* Fe4Co3 (R-3m): r2SCAN B$_{0}$ 198 GPa
* monoclinic La$_{3}$SbTe$_{3}$ (No. 11): r2SCAN+rVV10 B$_{0}$ 31 GPa